DFT results

Task: estimate the r2SCAN with half a core hole result for an O atom (of a hydroxyl; neighbours Zn at 1.97 Å (which has 4 O), Zn at 2.04 Å (4 O), Zn at 2.12 Å (5 O); H at 0.987 Å; 0.99 Å from the defect) at interstitial H (charge +1; as a hydroxyl; nearest metals Zn at 2.4 Å, Zn at 2.4 Å, Zn at 2.5 Å, Zn at 2.5 Å and Zn at 2.7 Å) in amorphous Ga-Zn oxide (Ga:Zn = 1:5) (1 eV broadening, energy scale calibrated to ZnO's measured peak) (remark: not checked against measurements; a learned potential made the glass).
Answer: O K-edge XANES peak height (absolute cross section, peak 1 of 3) 1.34 Mb, O K-edge XAS peak cross-section (peak 2 of 3) 1.32 Mb and σ_abs at the 3rd of 3 O K-edge peaks 0.47 Mb

Q: What does optB88-vdW//rev-vdW-DF2 give for H loss from W(CH3)6* to give W(CH2)(CH3)5* and H* on the Si-terminated (112) facet of tetragonal-phase WSi2 already carrying 18.5 W adatoms per nm² (A = 1.24 nm²) (remark: the same calculation in rev-vdW-DF2 missed its lab check on clean surfaces' barriers; the layer is metastable; only an estimate, as no saddle converged; the clean surface's value is doubtful; further bonds break past the saddle; it binds differently on the clean surface)?
A: The ΔE_TS relative to the clean surface (gas-phase reference for both) is -4.44 eV.

Task: estimate the r²SCAN result for an Ir interstitial defect in GaN (net charge +3 e) (remark: such values missed their lab check, which had only other elements).
Answer: average change in gallium 2p binding energy from its perfect-crystal value for 3 atoms 2.3 Å from the defect center (initial-state approximation) 2.14 eV, average change in gallium 2p binding energy from its perfect-crystal value for 3 atoms 2.8 Å from the defect center (initial-state approximation) 1.35 eV and average change in gallium 2p binding energy from its perfect-crystal value for 3 atoms 3.8 Å from the defect center (initial-state approximation) 1.10 eV

Task: estimate the r2SCAN ΔSCF on r2SCAN+rVV10 geometries result for a C atom (bonded to 2 H, C and I) of intact adsorbed EtI on hydroxylated monoclinic ZrO2 (-111) facet with 4.5 μ-OH groups per nm² (adsorbate coverage of 0.75 per nm²) (remark: its lab check passed, but had no case like this).
Answer: C 1s BE (vs. E_vac of the adsorbate-free surface, one-point calibration to experiment) 290.67 eV

Q: What does rev-vdW-DF2 give for a 4-atom Ni cluster on Si(111), with one CH3 on each top Si atom (unreacted with the surface) (remark: the same calculation in r2SCAN+rVV10 missed its lab check; an atom lies within the surface; the lowest form lies wholly beneath the top layer; the flat form isn't level)?
A: The total energy difference, heaped or upright configuration minus flat-lying configuration is 0.28 eV.

Task: estimate the r²SCAN result for NiGe in Pnma (MnP prototype, b < a < c setting, pure shear stress on (010) along [001], other strains free to relax).
Answer: τ_true at shear strain γ = 10.5% 4.91 GPa

Q: What does PBEsol on rescaled r2SCAN geometries give for a free-standing (110) slab, 2.95 nm thick, of AlTi in P4/mmm (indices referred to the 4-atom cell, 21 layers, both surfaces Al-terminated, 300 K, current along [1-10]) (remark: not checked against measurements; functionals differ widely on its moments)?
A: The width-normalized ballistic conductance is 28.4 G₀/nm, the G_ballistic/A is 0.751 ×10¹⁵ S/m², the conductance per unit cross section relative to bulk in the ballistic limit is 0.846 and the ratio of electrical conductivity to that of the bulk for a common constant relaxation time is 0.764.

Q: What does HSE06 (partly with r2SCAN force constants) + T-matrix give for an As interstitial defect in diamond (C) (+1 charge state with 2 unpaired e⁻) (remark: not checked against measurements; leaves out scattering by the defect's spin or reorientation; from a small supercell, whose images affect the defect strongly)?
A: The lowest resonance frequency of phonon scattering from scattering phase shifts, sharp and broad resonances alike is 6.0 THz.

Task: estimate the r²SCAN result for a Ga atom (neighbours O at 1.82, 1.84 and 1.88 Å; H at 1.58 Å; nearest metal Zn at 2.90 Å; 1.58 Å from the defect) at an O vacancy with one H 4.1 Å away (charge -1; as H on metal; the missing O was bonded to 2 Ga and 1 Zn; the metals nearest to the vacant site are Zn at 1.3 Å, Ga at 1.4 Å, Ga at 2.5 Å, Ga at 3.3 Å and Ga at 3.7 Å) in amorphous gallium zinc oxide with an atomic Ga:Zn ratio of 2:1 (remark: not checked against measurements; a learned potential made the glass; metals trap two of the electrons; includes a lasting rearrangement of the glass; without the cell's charged background, about 0.2 eV higher per unit of positive charge; with the core hole its sign may differ).
Answer: initial-state Ga 1s core-level binding energy shift relative to the Ga average in the defect-free film 0.08 eV and initial-state Ga 1s core-level shift (CLS) from the same atom's binding energy in the pristine structure -0.01 eV

Q: What does LAK on r2SCAN geometries give for Mo_Zn-doped Zn2SnO4 (P4122) at 12.5% site fraction, 3.1×10²¹ Mo/cm³ (neutral dopant in a periodic supercell, site coordinated by 6 O, undoped r2SCAN lattice parameters, without SOC) (remark: not checked against measurements; the Fermi level is uncertain)?
A: The penetration of the Fermi level into the conduction band is 1.765 eV.

Q: What does ωB97M-V//ωB97X-D3(BJ) give for gas-phase ligand exchange between Ni(CH3)Cl and Al(CH3)3 to form Ni(CH3)2 and Al(CH3)2Cl?
A: The Eckart tunnelling correction κ for the highest-energy TS at 100 °C is 1, the Eckart tunnelling correction κ for the highest-energy TS at 200 °C is 1, the Eckart tunnelling correction κ for the highest-energy TS at 300 °C is 1 and the Eckart tunnelling correction κ for the highest-energy TS at 400 °C is 1.

Task: estimate the r2SCAN+rVV10//rev-vdW-DF2 result for Si3H8 adsorbed on Si-terminated Mo3Si(110) precovered with 3.0 CO per nm² (1.35 nm² cell) (remark: the same calculation in rev-vdW-DF2 missed its lab check on clean surfaces; it may split as it lands).
Answer: binding energy to the surface (negative if bound) -2.26 eV and ΔE_ads relative to the clean surface (positive = weaker adsorption) -0.01 eV